Compound & Space group & Case & Theory & Remark & Result \\
\hline
monoclinic O2Zr & - & C_O-Hf_Zr associate, charge +1, spin 1/2, on the O site with 3 Zr at a mean 2.09 Å, about C1 symmetry, nucleus: Zr with 7 O at 2.07 to 2.25 Å, 3.06 Å from the atom with the most spin & r2SCAN on HSE06 geometries & - & quadrupole interaction constant eQV_zz/h for zirconium-91 -35.0 MHz; Voronoi atomic spin population ρ 0.012 electrons \\
ordered Hf0.5Zr0.5O2 & Pc, monoclinic & Sr_Hf-Ti_Hf associate, polar orthorhombic phase, Hf and Zr in alternate (001) planes, charge -1, spin 1/2, about C1 symmetry, nucleus: Zr with 7 O at 2.02 to 2.40 Å, 2.1 Å from the atom with the most spin & HSE06 hybrid DFT & this charge is never the stable one & quadrupole interaction constant eQV_zz/h for zirconium-91 27.6 MHz; asymmetry parameter of the electric-field-gradient (EFG) tensor 0.39; Voronoi atomic spin population ρ -0.013 electrons; Ns↑ − Ns↓ in the atom's PAW sphere -0.002 electrons; Np↑ − Np↓ in the atom's PAW sphere -0.001 electrons; d-orbital spin population in the atom's PAW sphere -0.010 electrons \\